Calculated properties

a-InGaZnO (In:Ga:Zn = 1:3:6), Zn atom (with a share of the trapped electrons; neighbours O at 2.00, 2.11 and 2.21 Å; nearest metal Zn at 2.50 Å; 1.53 Å from the defect) at an O vacancy (charge 0; the missing O was bonded to 1 Ga and 3 Zn; nearest metals Zn at 1.5 Å, Zn at 1.6 Å, Zn at 1.9 Å, Ga at 2.6 Å and Zn at 3.1 Å) / LAK on r2SCAN geometries (remark: such values missed their lab check; a learned potential made the glass; includes a lasting rearrangement of the glass) / ⁶⁷Zn quadrupolar coupling constant C_Q: 23.3 MHz / asymmetry parameter of the nuclear quadrupole interaction: 0.85
amorphous In-Zn oxide (In:Zn = 1:3), Zn atom (bonded to 4 O; 3.74 Å from the defect) at interstitial H (charge +1; as a hydroxyl; nearest metals Zn at 2.3 Å, Zn at 2.4 Å, Zn at 2.5 Å, Zn at 2.6 Å and Zn at 2.7 Å) / LAK on r2SCAN geometries (remark: such values missed their lab check; a learned potential made the glass) / ⁶⁷Zn quadrupolar coupling constant C_Q: 16.1 MHz
amorphous In-Ga-Zn oxide (In:Ga:Zn = 2:1:1), Zn atom (bonded to 4 O; 3.42 Å from the defect) at interstitial H (charge +1; as a hydroxyl; nearest metals Ga at 2.5 Å, Zn at 2.6 Å, In at 2.7 Å, Zn at 2.8 Å and In at 3.0 Å) / r2SCAN (remark: such values missed their lab check; a learned potential made the glass; includes a lasting rearrangement of the glass; the sign means little, as η is near 1) / ⁶⁷Zn quadrupolar coupling constant C_Q: 26.8 MHz / asymmetry parameter of the nuclear quadrupole interaction: 0.97
a-InGaZnO (In:Ga:Zn = 3:1:2), Zn atom (bonded to 5 O; to 3 O without the defect; 3.44 Å from the defect) at interstitial H (charge -1; as a hydroxyl; nearest metals Ga at 2.5 Å, In at 2.8 Å, Zn at 2.8 Å, Zn at 3.2 Å and Ga at 3.3 Å) / LAK on r2SCAN geometries (remark: such values missed their lab check; a learned potential made the glass; it may ionize in a larger cell; metals trap two of the electrons, and in HSE06 such forms are almost never as stable as charge +1) / ⁶⁷Zn quadrupolar coupling constant C_Q: 28.9 MHz
amorphous InGaZnO4, Zn atom (bonded to 5 O at 1.93 to 2.38 Å), no defects, quench #7 / HSE06 on r2SCAN geometries (remark: such values missed their lab check; a learned potential made the glass) / ⁶⁷Zn quadrupolar coupling constant C_Q: 22.3 MHz
amorphous In-Zn-O with In:Zn = 1:1, Zn atom (bonded to 4 O; 2.91 Å from the defect) at interstitial H (charge -1; as a hydroxyl; nearest metals In at 2.6 Å, In at 2.7 Å, In at 2.7 Å, Zn at 2.9 Å and Zn at 3.1 Å) / HSE06 on r2SCAN geometries (remark: such values missed their lab check; a learned potential made the glass; metals trap two of the electrons, and in HSE06 such forms are almost never as stable as charge +1; includes a lasting rearrangement of the glass) / ⁶⁷Zn quadrupolar coupling constant C_Q: 13.0 MHz
amorphous Ga-Zn-O with Ga:Zn = 2:1, Zn atom (bonded to 4 O; 2.27 Å from the defect) at an O vacancy (charge +2; the missing O was bonded to 2 Ga and 2 Zn; nearest metals Ga at 1.8 Å, Zn at 2.3 Å, Zn at 2.6 Å, Ga at 2.6 Å and Zn at 3.0 Å) / LAK on r2SCAN geometries (remark: such values missed their lab check; a learned potential made the glass; includes a lasting rearrangement of the glass) / ⁶⁷Zn quadrupolar coupling constant C_Q: 35.8 MHz
a-InGaZnO (In:Ga:Zn = 5:1:3), Zn atom (bonded to 4 O; 3.74 Å from the defect) at interstitial H (charge +1; as a hydroxyl; nearest metals Zn at 2.3 Å, In at 2.6 Å, In at 2.7 Å, In at 2.8 Å and In at 2.9 Å) / HSE06 on r2SCAN geometries (remark: such values missed their lab check; a learned potential made the glass; the sign means little, as η is near 1) / ⁶⁷Zn quadrupolar coupling constant C_Q: -24.8 MHz